Calculated properties

* Bi6Ca5In2 [Pbam]: r2SCAN+rVV10 magnetization M 0.00 Bohr magnetons per atom
* Co2Ni [Pnma]: DFT (r2SCAN) E_form 0.00 eV atom⁻¹
* CdZn3Se4 [P-43m]: DFT (r2SCAN) modulus of elasticity in shear 25 GPa, Young's modulus 65 GPa
* BaCd11 [I4_1/amd], (101) facet: DFT (r2SCAN) surface formation energy 0.74 J/m²
* Cd2GeP4Si [I-4], O in an interstitial position: r2SCAN, against HSE06's band edges acceptor ionization energy ΔE_A from the valence band edge 2.04 eV, min(E_T − E_V, E_C − E_T) for the deepest defect level 0.05 eV
* CdGa2SiAs4 [I-42m]: HSE06+D3 E_form -0.28 eV atom⁻¹
* Sr6La2Al5Ta3O24 [R-3m]: hybrid DFT (HSE06) calculated band-gap energy 5.10 eV
* AcSnSe3 [P21/c]: r2SCAN+rVV10 E_form -1.34 eV atom⁻¹